Calculated properties

| formula | symmetry | method | B0 [GPa] |
|---|---|---|---|
| Zr4IrSi4 | C2/m | r²SCAN | 164 |
| Fe₂AlVO₆ | R3, #146 | r²SCAN+U | 224 |
| Mn₄Ni₃Cu₉ | P4/mmm, #123 | r²SCAN | 149 |
| MgNiO₂ | R3̄m, #166 | r²SCAN+U | 189 |
| CuPdO₂ | Pmmm, #47 | r²SCAN+U | 172 |
| ZrNH | F4̄3m, #216 | r²SCAN | 203 |
| AgSbS₂ | R3̄m, #166 | r²SCAN | 71 |
| LaMo₂O₆ | Pc, #7 | r²SCAN+U | 179 |
| Sc2TiO5 | C2/m | r²SCAN | 160 |
| TiMoFeRu₃GaGe | P4/nmm, #129 | r²SCAN | 236 |
| Sr₃Ti₄Si₁₆N₂₈ | P4̄3m, #215 | r²SCAN | 212 |
| YTiRuO6 | P-31c | r²SCAN | 168 |
| K₂MgGeTe₄ | I4̄2m, #121 | r²SCAN | 19 |
| VOF | P2₁/c, #14 | r²SCAN+U | 158 |
| GeVO₄ | P1̄, #2 | r²SCAN+U | 249 |
| chalcopyrite BeSiN₂ | - | r²SCAN | 238 |